[r2SCAN] Ag diffusion along the coincidence interface of Cu(111) with bcc Ta(110), CSL-type match of 14:10 surface cells, in-plane rotation 10.2°, Ta strain 3.1% and -2.7% (remark: this method missed its lab check; an idealized interface): relative energy of substitutional Ag, referenced to the most stable Ag state there = 0.00 eV, energy of the Ag_Cu–V_Cu pair relative to the most stable Ag state there = 0.42 eV
[r2SCAN] Ag diffusion along the coincidence-site-lattice interface between Cu(111) and Al-terminated α-Al2O3(0001), 13:4 lattice match, 13.9° rotation, strains of -4.2% and -4.2% in Al2O3 (remark: this method missed its lab check; an idealized interface; the cell's two interfaces act on each other across the thin layer): relative energy of substitutional Ag, referenced to the most stable Ag state there = 0.00 eV